| Compound | Space group | Functional | Result |
|---|---|---|---|
| MgVCoPd₅ | P4/mmm, tetragonal | r²SCAN | density 9.60 g/cm³; energy above competing phases 42 meV/atom; cohesive energy 4.28 eV/atom; states at Fermi level 0.69 per eV per atom |
| K₂LiIrH₆ | P3̄m1, trigonal | r²SCAN | density 3.37 g/cm³; energy above competing phases -42 meV/atom; cohesive energy 2.97 eV/atom |
| MgZn2Se3 | Imm2 | r²SCAN | density 4.54 g/cm³; energy above competing phases 13 meV/atom; cohesive energy 3.08 eV/atom |
| BaZn₄O₅ | Pmn2₁, orthorhombic | r²SCAN | density 5.84 g/cm³; energy above competing phases 96 meV/atom; cohesive energy 4.00 eV/atom |
| Mn3As | Pm-3n | r²SCAN | density 6.99 g/cm³; energy above competing phases 177 meV/atom; cohesive energy 3.24 eV/atom; states at Fermi level 0.58 per eV per atom |
| CaScCH | P6₃mc, hexagonal | r²SCAN | density 2.55 g/cm³; cohesive energy 4.48 eV/atom |
| InWO3 | Pm-3m | r²SCAN | density 9.17 g/cm³; energy above competing phases 213 meV/atom; cohesive energy 5.45 eV/atom; states at Fermi level 0.22 per eV per atom |
| BiAl3O6 | P21/c | r2SCAN+rVV10 | density 6.22 g/cm³; cohesive energy 5.93 eV/atom |